Computed values

gaseous ZrCl (name: zirconium monochloride) was studied in r2SCAN-D4//ωB97X-D3(BJ) (remark: not checked against measurements), where its anion vertical electron detachment energy (VEDE) equals 0.95 eV.